First-principles data

chalcopyrite zinc silicon arsenide in I-42d, (101) surface, outermost layer a half-occupied layer of As, subsurface Zn; r2SCAN meta-GGA; outward displacement of the outermost As atoms relative to the slab centre: -0.21 angstrom
tetragonal Cd3BeTe4 in I-42m, I_Te center, at the defect's most favorable μ limit; r2SCAN+rVV10 with HSE06 band edges; defect formation energy with E_F halfway between the VBM and CBM: 0.55 eV
tetragonal TbFe2Si2 in I4/mmm, (101) surface, outermost layer a half-occupied layer of Tb, subsurface Fe; r2SCAN meta-GGA (remark: 4f moments left out); local magnetic moment of the topmost Fe atoms: 2.50 μB
tetragonal AgIn2AsS2 in I-4m2, Vac_Ag center, at the defect's most favorable μ limit; r2SCAN+rVV10 with HSE06 band edges; defect formation energy with E_F halfway between the VBM and CBM: 0.97 eV